Simulation summary

crystal	case	method	remark	result
ZB Al₀.₇₅Sc₀.₂₅N containing hafnium dopants on 18.8% of cation sites and compensating cation vacancies at a site fraction of 6.25%	fully relaxed Al₂₄Sc₁₂Hf₉N₄₈ supercell, one special quasi-random structure	LDA	not checked against measurements	cell parameter a 4.561 Å
Bi-for-Ga substitution in a freestanding monolayer of GaSe	-	HSE06	a lower bound, as the guest's own compounds aren't counted; not checked against measurements	neutral-state formation energy at Ga-rich chemical potentials, with solid bismuth as the Bi source 2.32 eV; neutral-state formation energy at Se-rich chemical potentials, with solid bismuth as the Bi source 0.90 eV
clean (100)-oriented TiN surface	reaction [C2H3O2]* + Ru(dmbd)(CO)3 → [C2H3O2]Ru(dmbd)(CO)2* + CO (Ru(dmbd)(CO)3 = tricarbonyl(2,3-dimethylbutadiene)ruthenium) at a full inhibitor layer of acetic acid (bound by AcOH → C2H3O2* + ½ H2; 5.6 per nm²), less one molecule per cell,, supercell area of 1.78 nm²	optB88-vdW//r2SCAN+rVV10	not checked against measurements; a spectator ligand has slipped on or left its metal	E(adsorbed products) − E(separated reactants) 1.42 eV
CCHCHCHC(C)CC* fragmentation step giving CCHCHCHCC* + C2* on an Mo(321) slab	-	rev-vdW-DF2	-	breaking C–C bond length in the transition state 1.95 Å; transition-state imaginary-mode wavenumber with immobile slab atoms, sign dropped 365 cm-1; net adsorbate charge at the transition state from Bader analysis -3.61 e; ΔE_ZPE‡ for the forward reaction -0.05 eV
single Br dopant replacing a host atom 4.6 Å under the Ru(101̄0) surface	-	BEEF-vdW on rescaled rev-vdW-DF2 geometries	the same calculation in rev-vdW-DF2 missed its lab check on pure metals	substitution energy of Br for Ru (Br referenced to gas-phase HBr minus ½ H₂, Ru to solid Ru) 4.44 eV
the gas-phase dissociative ionization e⁻ + Si(NH2)(OMe) → Si(OMe) + NH2⁺ + 2 e⁻	-	PBE0-D3(BJ)//ωB97X-D3(BJ)	not checked against measurements	thermochemical threshold at 0 K 15.41 eV
GaN(0001) with a mixed termination of 75% Ga–NH₂ and 25% Ga–NH₃, after F replaces 8.6 × 10¹⁴ NH₂ per cm²	cell area 1.05 nm²	r2SCAN+rVV10	the polar slab has an unscreened field	vacuum potential energy step change from the unmodified surface, relative to the deep-slab potential 2.01 eV
interstitial Cl in amorphous Ga-Zn-O with an Ga/Zn atomic ratio of 1/5	charge -1, as a chloride ion, with Cl bonded to Zn at 2.33 Å, Zn at 2.46 Å, Zn at 2.58 Å	r2SCAN	a learned potential made the glass	highest harmonic wavenumber of the defect with the host atoms frozen 269 cm-1; Bader charge of that Cl -0.67 e
gas-phase ion-pair formation e⁻ + Ru(dmbd)(CO)2 → Ru(dmbd)(CO)⁻ + CO⁺ + e⁻	dmbd: 2,3-dimethylbutadiene	r2SCAN-D4//ωB97X-D3(BJ)	not checked against measurements	thermochemical threshold at 0 K 15.16 eV
amorphous indium gallium zinc oxide with an atomic ratio of In:Ga:Zn = 5:1:6	In atom (bonded to 5 O at 2.08 to 2.22 Å), pristine structure from quench run 1	HSE06 on r2SCAN geometries	such values missed their lab check, which had only other elements; a learned potential made the glass	¹¹⁵In nuclear quadrupole coupling constant (C_Q) 216 MHz
4H-SiC	point defect V_Si, 4H polytype, charge -3, spin 1/2, on the quasi-cubic site of Si, about Cs symmetry, nucleus: C with 3 Si at 1.78 to 1.79 Å, 3.39 Å from the atom with the most spin, mean of 2 alike	HSE06	-	carbon-13 contact hyperfine coupling 12.2 MHz; dipolar ¹³C hyperfine coupling constant T (A∥ = a_iso + 2T) 6.07 MHz; Voronoi spin population of the atom 0.062 electrons; atomic s spin population ρs (PAW sphere) 0.003 electrons; integrated p spin density inside the atomic PAW sphere 0.033 electrons
gaseous CoF2(OH)⁺	cation of: difluoro(hydroxo)cobalt	ωB97M-V//ωB97X-D3(BJ)	a ground state's spin is unsure	GS spin multiplicity 6
methylated amorphous SiO2 (a model of SiOCH), with 2.8 Si-CH3 and 1.4 OH per nm², carrying the product of O-H* + Ru(PhEt)(Et-chd) → O-Ru(PhEt)(Et-chd·H)*	reaction Ru(PhEt)(Et-chd·H)* + H2 → Ru(Et-chd·H)(H2)* + PhEt (with further changes of bonds), 1.45 nm² supercell, gas pressure 10 Pa	transition-state theory on optB88-vdW//r2SCAN+rVV10	not checked against measurements; a lower path may exist; a structure isn't fully relaxed; an unconfirmed saddle; one patch of a glass that a learned potential made; other bonds change too; the saddle may be that of another motion; the slab may have a lower form; with estimated vibrations	base-10 logarithm of the per-site net rate in s⁻¹ at 150 °C, assuming no competing reactions -10.0; base-10 logarithm of the per-site net rate in s⁻¹ at 250 °C, assuming no competing reactions -7.6; base-10 logarithm of the per-site net rate in s⁻¹ at 350 °C, assuming no competing reactions -5.9; base-10 logarithm of the per-site net rate in s⁻¹ at 450 °C, assuming no competing reactions -4.6
Al cluster with 6 atoms on θ-TaN(0001), the next N sites being fully occupied by NH	no chemical reaction with the support	PBEsol	the same calculation in r2SCAN+rVV10 missed its lab check; a lower flat form between the capping groups may have been missed; the flat form may be barely stable, or a saddle; an idealized termination	energy of the heaped or upright form less the flat-lying form -6.50 eV
Cd-doped GaN (P63mc, 2.08% of Ga sites substituted, 9.2×10²⁰ cm⁻³)	periodically repeated neutral dopants, lattice constants fixed at the undoped r2SCAN values, no SOC	r2SCAN	not checked against measurements	retained spectral weight (unfolded band, Fermi surface) 63 %; proportion of the band's wavefunction weight on Cd sites at E = EF 6.2 %; Fermi-surface band character from the original atom on the dopant site, before substitution 0.5 %
Co6 cluster on Ti(0001)	most stable three-dimensional or standing geometry	PBEsol	the program warned about an electronic state; the slab's magnetism may be an artefact; the heaped form may be barely stable, or a saddle; its magnetic state differs between methods	closest Co···Co contact within the cluster 2.42 Å; minimum distance to surface Ti atoms 2.18 Å; cluster net spin magnetic moment from Hirshfeld analysis 2.0 Bohr magnetons; adhesion energy relative to the free cluster frozen in its supported geometry (positive = bound) 18.81 eV